RPBE//r²SCAN+rVV10 predicts that Si(111):H (one H atop each top-layer Si atom) at an added H coverage of 3.5 per nm² (1.15 nm² supercell) (remark: a rebuilt layer, which a real surface needn't reach; r2SCAN+rVV10 missed its lab check on level shifts) has a vacuum-level shift ΔE_vac from the unmodified surface, with the slab-interior potential as reference of 0.12 eV.